Computed values

PET-OMat-S (machine-learned potential) predicts that the (10-10) surface of CoAg [R-3m] (6.3 Å film) has a surface energy of 0.95 J/m2.
PBE predicts that orthorhombic MoGe2(1 0 0) (6.3 Å film) (remark: doubtful: it includes the strain energy of another functional's geometry) has a surface energy of 1.70 J/m2.